## rhombohedral La2CoPtO6 (R-3, no. 148)
r²SCAN+U results
formation energy: -2.46 eV atom⁻¹